trigonal MnYNaBr6 (#163) | r2SCAN+U+rVV10 | calculated minimum direct band gap 4.12 eV
CaRhF6 (R-3) | DFT (r2SCAN) | calculated minimum direct band gap 0.51 eV
rhombohedral HfLa3Tl3S8 (#166) | hybrid DFT (HSE06) | calculated minimum direct band gap 1.93 eV | calculated energy gap including spin-orbit interaction 1.90 eV | calculated lowest direct energy gap with spin–orbit effects 1.90 eV
tetragonal Sr5Sb3F (#140) | hybrid DFT (HSE06) | calculated minimum direct band gap 1.25 eV | calculated energy gap including spin-orbit interaction 0.99 eV | calculated lowest direct energy gap with spin–orbit effects 1.06 eV
IBr (Cmcm) | hybrid DFT (HSE06) | calculated minimum direct band gap 2.45 eV | calculated energy gap including spin-orbit interaction 2.23 eV | calculated lowest direct energy gap with spin–orbit effects 2.35 eV
triclinic Tl2SiSeS2 (#2) | hybrid DFT (HSE06) | calculated minimum direct band gap 2.61 eV | calculated energy gap including spin-orbit interaction 2.26 eV | calculated lowest direct energy gap with spin–orbit effects 2.40 eV
tetragonal TiK2Cl4F (#123) | hybrid DFT (HSE06) | calculated minimum direct band gap 2.98 eV
Ce2(CN2)N2 (P-3m1) | hybrid DFT (HSE06) | calculated minimum direct band gap 2.24 eV | calculated energy gap including spin-orbit interaction 2.13 eV
orthorhombic Ag2GeSeS2 (#36) | hybrid DFT (HSE06) | calculated minimum direct band gap 1.46 eV | calculated energy gap including spin-orbit interaction 1.44 eV
Fr2Li2P2S6 (C2/m) | hybrid DFT (HSE06) | calculated minimum direct band gap 3.89 eV | calculated energy gap including spin-orbit interaction 3.68 eV | calculated lowest direct energy gap with spin–orbit effects 3.89 eV
NH4B3O5 (C2/c) | hybrid DFT (HSE06) | calculated minimum direct band gap 7.68 eV | calculated energy gap including spin-orbit interaction 7.68 eV
triclinic ordered Na0.5Li0.5AsS2 (#1) | hybrid DFT (HSE06) | calculated minimum direct band gap 2.13 eV | calculated energy gap including spin-orbit interaction 2.10 eV
monoclinic K5FrBr6 (#12) | hybrid DFT (HSE06) | calculated minimum direct band gap 5.43 eV | calculated energy gap including spin-orbit interaction 5.25 eV | calculated lowest direct energy gap with spin–orbit effects 5.25 eV
monoclinic TiCl4·5H2O (#15) | hybrid DFT (HSE06) | calculated minimum direct band gap 3.82 eV | calculated energy gap including spin-orbit interaction 3.81 eV
monoclinic KNpO11N3 (#15) | hybrid DFT (HSE06) | calculated minimum direct band gap 3.61 eV
monoclinic NiAu2(NH3)2(CN)4 (#15) | hybrid DFT (HSE06) | calculated minimum direct band gap 2.20 eV | calculated energy gap including spin-orbit interaction 2.06 eV